Simulation summary

Q: What does DFT (r2SCAN) give for a Cu dopant on a Si site in zirconium disilicide (Cmcm, no. 63) (Si 4c site with nearest-neighbor Si at 2.60 Å) (remark: not checked against measurements)?
A: The E_f − E_f,min for Cu sites, Zr-rich limit bounded by zero native defect formation energy is 0.12 eV, the E_f − E_f,min for Cu sites, Si-rich limit bounded by zero native defect formation energy is 0.81 eV and the ΔE_f relative to the most stable Cu site (midpoint chemical potentials) is 0.12 eV.

Task: estimate the DFT (PBEsol) result for a Cu dopant on an Ir site in IrAl (Pm-3m, no. 221) (remark: not checked against measurements).
Answer: E_f − E_f,min for Cu sites, Ir-rich limit bounded by zero native defect formation energy 1.00 eV, E_f − E_f,min for Cu sites, Al-rich limit bounded by zero native defect formation energy 0.66 eV and ΔE_f relative to the most stable Cu site (midpoint chemical potentials) 0.83 eV

Q: What does RPBE give for Cu on V's site in VSi2 (P6222) (remark: not checked against measurements)?
A: The E_f − E_f,min for Cu sites, V-rich limit bounded by zero native defect formation energy is 2.64 eV, the E_f − E_f,min for Cu sites, Si-rich limit bounded by zero native defect formation energy is 0.00 eV and the ΔE_f relative to the most stable Cu site (midpoint chemical potentials) is 0.21 eV.

Q: What does DFT (PBEsol) give for a Cu dopant on an Al site in niobium trialuminide (I4/mmm, no. 139) (D0_22-ordered, aluminum site at Wyckoff 2b) (remark: not checked against measurements)?
A: The E_f − E_f,min for Cu sites, Al-rich limit bounded by zero native defect formation energy is 1.36 eV, the E_f − E_f,min for Cu sites, Nb-rich limit bounded by zero native defect formation energy is 0.24 eV and the ΔE_f relative to the most stable Cu site (midpoint chemical potentials) is 0.24 eV.